DFT results

clean (111) surface of aluminum, surface Al atom (bonded to 8 Al, and to O of the adsorbate; 0.3 Å above the adsorbate-free surface's top heavy atom; one of 2 alike) beside intact adsorbed acetic acid, at a coverage of 0.91/nm² by r2SCAN ΔSCF on r2SCAN+rVV10 geometries (remark: its lab check passed, but had no case like this) → EB(Al 2p3/2) (EF = 0, calibrated to one experimental line) 72.89 eV, Al 2p3/2 core-level shift with respect to the substrate line 0.24 eV, initial-state contribution to the Al 2p3/2 core-level shift relative to the substrate peak 0.07 eV, Al 2p3/2 final-state shift vs. the substrate line 0.17 eV
fluorinated α-Al2O3(0001), with 15.3 bridging F per nm², surface Al atom (bonded to 3 F and 3 O; 0.8 Å below the surface's top heavy atom; one of 14 alike) by r2SCAN ΔSCF on r2SCAN+rVV10 geometries (remark: its lab check passed, but had no case like this; its calibration, in a metal, may not carry over) → Al 2p3/2 binding energy (referenced to the vacuum level, calibrated to one measured line) 81.78 eV